Computed values

When rhombohedral CsO3Cl (space group R3m, No. 160) (ε_biax = -1.5% in the (11-20) plane) is calculated with PBE+D3(BJ), the energy difference ΔE with respect to the unstrained lattice is 0.920 meV atom⁻¹ and the average of the two in-plane principal stresses (tension taken as positive) is -0.494 GPa. When tetragonal LuNbO4 (lutetium niobate) (space group P-4m2, No. 115) (at p = 12 GPa) is calculated with DFT-PBEsol (remark: doubtful), the conduction-band effective mass is 0.57 m_0.